{"formula": "vapor-phase conversion of TiBr₄ to Ti(N(CH₃)₂)Br₃ by protonolysis with HN(CH₃)₂ (byproduct HBr)", "xc": "transition-state theory with Eckart tunneling on r2SCAN-D4//ωB97X-D3(BJ)", "remark": "the same calculation in ωB97M-V missed its lab check on rates", "log10 of the bimolecular rate constant in cm³/(molecule·s) at 100 °C (high-pressure limit)": -18.1, "log10 of the bimolecular rate constant in cm³/(molecule·s) at 200 °C (high-pressure limit)": -17.2, "log10 of the bimolecular rate constant in cm³/(molecule·s) at 300 °C (high-pressure limit)": -16.6, "log10 of the bimolecular rate constant in cm³/(molecule·s) at 400 °C (high-pressure limit)": -16.2}
{"formula": "gas-phase reaction MoO2Br2 + Si(NH2)4 → MoO(OSi(NH2)3)(NH2)Br2", "case": "second reactant: a molecular model of an amino group; surface modeled: silicon nitride", "xc": "transition-state theory with Eckart tunneling on ωB97M-V//ωB97X-D3(BJ) (ωB97X-V for some structures)", "remark": "not checked against measurements; another of the model's groups binds in the highest saddle, which may lie too low; overstated, as the saddle lies below the reactants", "log10 of the bimolecular rate constant in cm³/(molecule·s) at 100 °C (high-pressure limit)": -15.2, "log10 of the bimolecular rate constant in cm³/(molecule·s) at 200 °C (high-pressure limit)": -15.5, "log10 of the bimolecular rate constant in cm³/(molecule·s) at 300 °C (high-pressure limit)": -15.6, "log10 of the bimolecular rate constant in cm³/(molecule·s) at 400 °C (high-pressure limit)": -15.6}
{"formula": "ligand redistribution TiI₄(g) + SiH₂Cl₂(g) → TiClI₃(g) + SiH₂ClI(g)", "xc": "transition-state theory with Eckart tunneling on ωB97M-V//ωB97X-D3(BJ)", "remark": "not checked against measurements", "log10 of the bimolecular rate constant in cm³/(molecule·s) at 100 °C (high-pressure limit)": -29.5, "log10 of the bimolecular rate constant in cm³/(molecule·s) at 200 °C (high-pressure limit)": -26.3, "log10 of the bimolecular rate constant in cm³/(molecule·s) at 300 °C (high-pressure limit)": -24.2, "log10 of the bimolecular rate constant in cm³/(molecule·s) at 400 °C (high-pressure limit)": -22.7}
{"formula": "vapor-phase conversion of NbCl₅ to Nb(CH₃CH(CH₃)O)Cl₄ by protonolysis with CH₃CH(CH₃)OH (byproduct HCl)", "xc": "transition-state theory with Eckart tunneling on PW6B95-D3(BJ)//ωB97X-D3(BJ)", "remark": "the same calculation in ωB97M-V missed its lab check on rates; overstated, as the saddle lies below the reactants", "log10 of the bimolecular rate constant in cm³/(molecule·s) at 100 °C (high-pressure limit)": -14.4, "log10 of the bimolecular rate constant in cm³/(molecule·s) at 200 °C (high-pressure limit)": -14.5, "log10 of the bimolecular rate constant in cm³/(molecule·s) at 300 °C (high-pressure limit)": -14.6, "log10 of the bimolecular rate constant in cm³/(molecule·s) at 400 °C (high-pressure limit)": -14.7}
{"formula": "oxidative addition reaction Mo(CO)₅ + H₂O → MoH(OH)(CO)₅ in the gas phase", "xc": "transition-state theory with Eckart tunneling on CCSD(T)//ωB97X-D3(BJ)", "remark": "the same calculation in ωB97M-V missed its lab check on rates; may be far slower at low pressure; its basis overbinds saddles with such heavy atoms, so the barrier is probably too low", "log10 of the bimolecular rate constant in cm³/(molecule·s) at 100 °C (high-pressure limit)": -26.7, "log10 of the bimolecular rate constant in cm³/(molecule·s) at 200 °C (high-pressure limit)": -23.8, "log10 of the bimolecular rate constant in cm³/(molecule·s) at 300 °C (high-pressure limit)": -21.8, "log10 of the bimolecular rate constant in cm³/(molecule·s) at 400 °C (high-pressure limit)": -20.3}
{"formula": "gas-phase reaction TaF₅ + HCl → TaClF₄ + HF", "xc": "transition-state theory with Eckart tunneling on PBE0-D3(BJ)//ωB97X-D3(BJ)", "remark": "the same calculation in ωB97M-V missed its lab check on rates", "log10 of the bimolecular rate constant in cm³/(molecule·s) at 100 °C (high-pressure limit)": -15.5, "log10 of the bimolecular rate constant in cm³/(molecule·s) at 200 °C (high-pressure limit)": -15.0, "log10 of the bimolecular rate constant in cm³/(molecule·s) at 300 °C (high-pressure limit)": -14.6, "log10 of the bimolecular rate constant in cm³/(molecule·s) at 400 °C (high-pressure limit)": -14.3}
{"formula": "SiH₂Cl₂ + Si₂H₆ → SiH₃SiH₂Cl + SiH₃Cl (silylation, gas phase)", "xc": "transition-state theory with Eckart tunneling on ωB97M-V//ωB97X-D3(BJ)", "remark": "not checked against measurements", "log10 of the bimolecular rate constant in cm³/(molecule·s) at 100 °C (high-pressure limit)": -46.9, "log10 of the bimolecular rate constant in cm³/(molecule·s) at 200 °C (high-pressure limit)": -40.0, "log10 of the bimolecular rate constant in cm³/(molecule·s) at 300 °C (high-pressure limit)": -35.5, "log10 of the bimolecular rate constant in cm³/(molecule·s) at 400 °C (high-pressure limit)": -32.3}
{"formula": "the gas-phase reaction Mo(MeCp)(CO)2(NO) + Si(NH2)4 → Mo(NH2)(CO)2(NO) + Si(NH2)3(cyclo[C(CH3)CHCHCHCH])", "case": "second reactant: a molecular model of an amino group; surface modeled: silicon nitride", "xc": "transition-state theory with Eckart tunneling on PBE0-D3(BJ)//ωB97X-D3(BJ)", "remark": "not checked against measurements; in ωB97M-V at 300 °C it's limited by the products' separation, so only an upper bound; another of the model's groups binds in the highest saddle, which may lie too low", "log10 of the bimolecular rate constant in cm³/(molecule·s) at 100 °C (high-pressure limit)": -44.2, "log10 of the bimolecular rate constant in cm³/(molecule·s) at 200 °C (high-pressure limit)": -36.3, "log10 of the bimolecular rate constant in cm³/(molecule·s) at 300 °C (high-pressure limit)": -31.5, "log10 of the bimolecular rate constant in cm³/(molecule·s) at 400 °C (high-pressure limit)": -29.1}
{"formula": "NbCl₅ + SiH₂Cl₂ → Nb(SiHCl₂)Cl₄ + HCl (silylation, gas phase)", "xc": "transition-state theory with Eckart tunneling on r2SCAN-D4//ωB97X-D3(BJ)", "remark": "not checked against measurements", "log10 of the bimolecular rate constant in cm³/(molecule·s) at 100 °C (high-pressure limit)": -31.6, "log10 of the bimolecular rate constant in cm³/(molecule·s) at 200 °C (high-pressure limit)": -28.1, "log10 of the bimolecular rate constant in cm³/(molecule·s) at 300 °C (high-pressure limit)": -25.7, "log10 of the bimolecular rate constant in cm³/(molecule·s) at 400 °C (high-pressure limit)": -24.0}
{"formula": "gas-phase reaction TaCl₅ + N₂H₄ → Ta(NH₂NH)Cl₄ + HCl", "xc": "transition-state theory with Eckart tunneling on ωB97M-V//ωB97X-D3(BJ)", "remark": "this method missed its lab check on rates; overstated, as the saddle lies below the reactants", "log10 of the bimolecular rate constant in cm³/(molecule·s) at 100 °C (high-pressure limit)": -14.9, "log10 of the bimolecular rate constant in cm³/(molecule·s) at 200 °C (high-pressure limit)": -15.0, "log10 of the bimolecular rate constant in cm³/(molecule·s) at 300 °C (high-pressure limit)": -15.0, "log10 of the bimolecular rate constant in cm³/(molecule·s) at 400 °C (high-pressure limit)": -15.0}
{"formula": "abstraction reaction SiHCl₃ + Cl → SiCl₃ + HCl in the gas phase", "xc": "transition-state theory with Eckart tunneling on r2SCAN-D4//ωB97X-D3(BJ)", "remark": "overstated, as the saddle lies below the reactants", "log10 of the bimolecular rate constant in cm³/(molecule·s) at 100 °C (high-pressure limit)": -10.7, "log10 of the bimolecular rate constant in cm³/(molecule·s) at 200 °C (high-pressure limit)": -10.8, "log10 of the bimolecular rate constant in cm³/(molecule·s) at 300 °C (high-pressure limit)": -10.8, "log10 of the bimolecular rate constant in cm³/(molecule·s) at 400 °C (high-pressure limit)": -10.9}
{"formula": "gas-phase ligand exchange Al(CH3CH(CH3)O)(CH3)2 + Si2H6 → AlH(CH3)2 + CH3CH(CH3)OSiH2SiH3", "xc": "transition-state theory with Eckart tunneling on PW6B95-D3(BJ)//ωB97X-D3(BJ)", "remark": "not checked against measurements; overstated, as the saddle lies below the reactants", "log10 of the bimolecular rate constant in cm³/(molecule·s) at 100 °C (high-pressure limit)": -18.0, "log10 of the bimolecular rate constant in cm³/(molecule·s) at 200 °C (high-pressure limit)": -16.3, "log10 of the bimolecular rate constant in cm³/(molecule·s) at 300 °C (high-pressure limit)": -15.8, "log10 of the bimolecular rate constant in cm³/(molecule·s) at 400 °C (high-pressure limit)": -15.7}
{"formula": "gas-phase reaction Si(CH3)3(OCH3) + Si(NH2)(OSiH3)3 → Si(CH3)3(NHSi(OSiH3)3) + CH3OH", "case": "second reactant: a molecular model of an amino group on oxide; surface modeled: silicon oxynitride", "xc": "transition-state theory with Eckart tunneling on r2SCAN-D4//ωB97X-D3(BJ)", "remark": "not checked against measurements", "log10 of the bimolecular rate constant in cm³/(molecule·s) at 100 °C (high-pressure limit)": -38.2, "log10 of the bimolecular rate constant in cm³/(molecule·s) at 200 °C (high-pressure limit)": -34.1, "log10 of the bimolecular rate constant in cm³/(molecule·s) at 300 °C (high-pressure limit)": -31.3, "log10 of the bimolecular rate constant in cm³/(molecule·s) at 400 °C (high-pressure limit)": -29.4}
{"formula": "gas-phase protolysis Rh(cod)Cp + CH3OH → Rh(CH3O)(cod) + CpH", "case": "cod: 1,5-cyclooctadiene", "xc": "transition-state theory with Eckart tunneling on PW6B95-D3(BJ)//ωB97X-D3(BJ)", "remark": "the same calculation in ωB97M-V missed its lab check on rates", "log10 of the bimolecular rate constant in cm³/(molecule·s) at 100 °C (high-pressure limit)": -31.7, "log10 of the bimolecular rate constant in cm³/(molecule·s) at 200 °C (high-pressure limit)": -28.0, "log10 of the bimolecular rate constant in cm³/(molecule·s) at 300 °C (high-pressure limit)": -25.6, "log10 of the bimolecular rate constant in cm³/(molecule·s) at 400 °C (high-pressure limit)": -24.0}
{"formula": "ligand redistribution WCl₆(g) + Al(C₂H₅)₃(g) → W(C₂H₅)Cl₅(g) + Al(C₂H₅)₂Cl(g)", "xc": "transition-state theory with Eckart tunneling on ωB97M-V//ωB97X-D3(BJ)", "remark": "not checked against measurements", "log10 of the bimolecular rate constant in cm³/(molecule·s) at 100 °C (high-pressure limit)": -24.5, "log10 of the bimolecular rate constant in cm³/(molecule·s) at 200 °C (high-pressure limit)": -22.7, "log10 of the bimolecular rate constant in cm³/(molecule·s) at 300 °C (high-pressure limit)": -21.4, "log10 of the bimolecular rate constant in cm³/(molecule·s) at 400 °C (high-pressure limit)": -20.5}
{"formula": "ligand redistribution RhCl(CO)₂(g) + Si₂H₆(g) → RhH(CO)₂(g) + SiH₃SiH₂Cl(g)", "xc": "transition-state theory with Eckart tunneling on PW6B95-D3(BJ)//ωB97X-D3(BJ)", "remark": "not checked against measurements; one step's saddle wasn't found in DFT; overstated, as the saddle lies below the reactants; the pair may be trapped as a complex", "log10 of the bimolecular rate constant in cm³/(molecule·s) at 100 °C (high-pressure limit)": -9.5, "log10 of the bimolecular rate constant in cm³/(molecule·s) at 200 °C (high-pressure limit)": -9.6, "log10 of the bimolecular rate constant in cm³/(molecule·s) at 300 °C (high-pressure limit)": -10.2, "log10 of the bimolecular rate constant in cm³/(molecule·s) at 400 °C (high-pressure limit)": -10.8}